formula  symmetry  system  theory  result
LaCo₂Ge₂  I4/mmm  -  LDA  average DOS within approximately ±0.2 eV of the Fermi level 0.907 states/eV per atom
Ti₂CuGe  P4/mmm  biaxially strained by -0.5% in the (001) plane  LDA (VWN)  average DOS within approximately ±0.2 eV of the Fermi level 1.017 states/eV per atom; Fermi velocity averaged over the Fermi surface 2.609 10⁵ m/s
Zr2PdSi2  Immm  -  r2SCAN  average DOS within approximately ±0.2 eV of the Fermi level 0.570 states/eV per atom; ħω_p (directional average) 4.231 eV; bulk resistivity × MFP, directional mean 13.43 10⁻¹⁶ Ω m²
Hf₅Hg  P4/mmm  -  MS2  average DOS within approximately ±0.2 eV of the Fermi level 1.122 states/eV per atom